1. SrMgGa4 in P-6m2, (11-20) surface plane, film 11.0 angstroms in thickness: r2SCAN+D3(BJ) surface energy 0.9 J/m²
2. Ba2AlSiP in P21/m, (010) surface plane, film 13.0 angstroms in thickness: optPBE-vdW (remark: doubtful: it includes the strain energy of another functional's geometry) surface energy 0.8 J/m²
3. K2MgH3F in Immm, (100) surface plane, film 9.9 angstroms in thickness: r2SCAN+D4 surface energy 0.4 J/m²
4. BeCd4Te5 in Imm2, (100) surface plane, film 4.4 angstroms in thickness: r2SCAN+D3(BJ)+SOC (remark: doubtful: it includes the strain energy of another functional's geometry) surface energy 0.3 J/m²
5. silyl rubidium (RbSiH3) in P21/m, (100) surface plane, film 13.8 angstroms in thickness: r²SCAN surface energy 0.2 J/m²
6. Mg4La2PtCu in Amm2, (010) surface plane, film 10.8 angstroms in thickness: PBEsol surface energy 1.1 J/m²
7. SrCaNiZn in R3m, (11-20) surface plane, film 4.2 angstroms in thickness: HSE06 (remark: doubtful: it includes the strain energy of another functional's geometry) surface energy 0.6 J/m²
8. Pb2SnSeTe2 in P3m1, (11-20) surface, 6.7 Å film: optB86b-vdW (remark: doubtful: it includes the strain energy of another functional's geometry) surface energy 0.6 J/m²
9. InGa4N2As3 in R3m, (11-20) surface plane, film 5.6 angstroms in thickness: r²SCAN (remark: doubtful: the cell's symmetry or starting geometry may have kept it from a lower structure) surface energy 0.4 J/m²
10. Ag3PSe4 in Pmn21, (100) surface plane, film 15.7 angstroms in thickness: SCAN (remark: doubtful: it includes the strain energy of another functional's geometry) surface energy 0.3 J/m²
11. tetragonal thallium monosulfide in I4/mcm, (101) surface plane, film 7.7 angstroms in thickness: LDA (remark: doubtful: it includes the strain energy of another functional's geometry) surface energy 0.5 J/m²
12. ScPd4Au5 in P-1, (001) surface plane, film 18.2 angstroms in thickness: PBEsol surface energy 1.5 J/m²